DFT results

When tetragonal Nb7Si in I4/mmm is calculated with MS2, the mean density of states in a window of roughly ±0.2 eV centred on E_F is 1.093 states/eV per atom. We ran r2SCAN+D3(BJ)-ATM on orthorhombic TiRhPtCu in Pmmm and found that its mean density of states in a window of roughly ±0.2 eV centred on E_F is 0.199 states/eV per atom and its ⟨v_F⟩ is 4.233 10⁵ m/s. We ran PBEsol on rhombohedral IrCu5Al in R3m (remark: doubtful) and found that its mean density of states in a window of roughly ±0.2 eV centred on E_F is 0.447 states/eV per atom. We ran LDA on orthorhombic HfPb2 in Cmcm (remark: doubtful) and found that its mean density of states in a window of roughly ±0.2 eV centred on E_F is 0.412 states/eV per atom. When rhombohedral Po in R-3m is calculated with PBEsol, the mean density of states in a window of roughly ±0.2 eV centred on E_F is 0.572 states/eV per atom and the ⟨v_F⟩ is 15.86 10⁵ m/s. When tetragonal Pb3Ge2Sn in I-4m2 ((001) in-plane biaxial strain of -1.5%) is calculated with HSE06, the mean density of states in a window of roughly ±0.2 eV centred on E_F is 0.193 states/eV per atom. When rhombohedral Ti2RhAl2 in R3m is calculated with LDA, the mean density of states in a window of roughly ±0.2 eV centred on E_F is 0.910 states/eV per atom. When A15 Nb3Pt in Pm-3n is calculated with optPBE-vdW, the mean density of states in a window of roughly ±0.2 eV centred on E_F is 1.353 states/eV per atom. We ran HSE12+SOC on trigonal ordered Ta0.5Nb1.5CN in P3m1 and found that its mean density of states in a window of roughly ±0.2 eV centred on E_F is 0.370 states/eV per atom. We ran PBEsol on cubic Pb2CuReO6 in Fm-3m and found that its mean density of states in a window of roughly ±0.2 eV centred on E_F is 0.514 states/eV per atom, its electron spin polarization in an energy window around E_F is -32.82 % and its maximum site-projected spin moment is 0.276 μB. When hexagonal UPtSb in P6_3/mmc is calculated with PBEsol+SOC (remark: doubtful: this method may have relaxed the cell to another structure than the given one), the mean density of states in a window of roughly ±0.2 eV centred on E_F is 1.541 states/eV per atom. We ran HSE06+D3(BJ) on 2Ha-TaSe2 (-3% axial strain along [11-20] at fixed cross-section) and found that its mean density of states in a window of roughly ±0.2 eV centred on E_F is 0.631 states/eV per atom. We ran r2SCAN+D3(BJ) on rhombohedral TiSnTaS6 in R3 (+1.6% biaxial (0001) strain at constant perpendicular cell length) and found that its mean density of states in a window of roughly ±0.2 eV centred on E_F is 0.204 states/eV per atom, its strain energy per atom is 5.432 meV/atom and its avg. in-plane stress (+ = tension) is 2.506 GPa. When orthorhombic ordered AgGaSe1.5S0.5 in Fmm2 is calculated with PBEsol, the mean density of states in a window of roughly ±0.2 eV centred on E_F is 0.046 states/eV per atom. We ran r2SCAN+rVV10 on trigonal GeTiS2Te2 in P-3m1 and found that its mean density of states in a window of roughly ±0.2 eV centred on E_F is 0.292 states/eV per atom. We ran PBEsol on rhombohedral Sc4PdCu2Ga in R-3m (+1% biaxial (11-20) strain at constant perpendicular cell length) and found that its mean density of states in a window of roughly ±0.2 eV centred on E_F is 0.753 states/eV per atom, its strain energy per atom is 2.227 meV/atom and its avg. in-plane stress (+ = tension) is 2.231 GPa. When A15 V3Pd in Pm-3n (sheared by +1.2% between the [110] and [001] axes) is calculated with r2SCAN, the mean density of states in a window of roughly ±0.2 eV centred on E_F is 1.501 states/eV per atom, the strain energy per atom is 0.416 meV/atom and the shear stress component is 0.835 GPa. When hexagonal CaPdSb in P6_3/mmc is calculated with HSE06, the mean density of states in a window of roughly ±0.2 eV centred on E_F is 0.646 states/eV per atom. When cubic RuAl2 in Fm-3m is calculated with LDA, the mean density of states in a window of roughly ±0.2 eV centred on E_F is 0.403 states/eV per atom, the ⟨v_F⟩ is 7.752 10⁵ m/s, the Voigt–Reuss–Hill shear modulus is 42.47 GPa, the E_Hill is 115.4 GPa, the c11 is 197.4 GPa and the c12 is 105.4 GPa. When hexagonal MnMoP2 in P6_3/mmc is calculated with AM05, the mean density of states in a window of roughly ±0.2 eV centred on E_F is 0.502 states/eV per atom, the electron spin polarization in an energy window around E_F is -16.23 % and the maximum site-projected spin moment is 1.445 μB. When hexagonal Hf2FeN in P6_3/mmc is calculated with PBEsol+SOC, the mean density of states in a window of roughly ±0.2 eV centred on E_F is 0.434 states/eV per atom, the maximum site-projected spin moment is 0.988 μB and the largest orbital moment magnitude on any atom is 0.009 μB. When CrB-type MnB ((010) in-plane biaxial strain of -0.8%) is calculated with LDA, the mean density of states in a window of roughly ±0.2 eV centred on E_F is 0.511 states/eV per atom, the ⟨v_F⟩ is 3.062 10⁵ m/s and the electron spin polarization in an energy window around E_F is 9.87 %. When CoSn2 in I4/mcm (+0.8% biaxial strain in the (100) plane) is calculated with WC, the mean density of states in a window of roughly ±0.2 eV centred on E_F is 0.534 states/eV per atom. We ran PBEsol on SrNiRuGe2 in I-4m2 and found that its mean density of states in a window of roughly ±0.2 eV centred on E_F is 0.384 states/eV per atom. We ran PBEsol on ScPt6Ga in P4/mmm and found that its mean density of states in a window of roughly ±0.2 eV centred on E_F is 0.639 states/eV per atom, its Voigt–Reuss–Hill shear modulus is 88.96 GPa, its E_Hill is 237.3 GPa, its c11 is 321.3 GPa, its c12 is 194.0 GPa and its c13 is 195.7 GPa. We ran LDA on cubic Ti6ZnGa in Pm-3 (+4.5% biaxial (001) strain at constant perpendicular cell length) and found that its mean density of states in a window of roughly ±0.2 eV centred on E_F is 1.061 states/eV per atom. When rhombohedral AuAgO2 in R-3m (in the ScAgO2 lattice) is calculated with mBEEF, the mean density of states in a window of roughly ±0.2 eV centred on E_F is 0.618 states/eV per atom and the ⟨v_F⟩ is 2.401 10⁵ m/s. When orthorhombic MgZrSc5Sn in Amm2 is calculated with r2SCAN+rVV10, the mean density of states in a window of roughly ±0.2 eV centred on E_F is 1.529 states/eV per atom. We ran HSE06 on cubic TiRu2Ga in Fm-3m (in the TiCo2Ga lattice) and found that its mean density of states in a window of roughly ±0.2 eV centred on E_F is 0.584 states/eV per atom and its ⟨v_F⟩ is 4.740 10⁵ m/s. We ran r2SCAN on quaternary Heusler CrFeCoGe in F-43m and found that its mean density of states in a window of roughly ±0.2 eV centred on E_F is 0.525 states/eV per atom, its ⟨v_F⟩ is 1.868 10⁵ m/s, its electron spin polarization in an energy window around E_F is 94.41 %, its Voigt–Reuss–Hill shear modulus is 66.96 GPa, its E_Hill is 180.8 GPa and its c11 is 225.7 GPa. When monoclinic V3TeSe5 in Cm is calculated with rVV10, the mean density of states in a window of roughly ±0.2 eV centred on E_F is 0.564 states/eV per atom. We ran PBEsol on hexagonal ZrNbSi in P-62m and found that its mean density of states in a window of roughly ±0.2 eV centred on E_F is 1.003 states/eV per atom.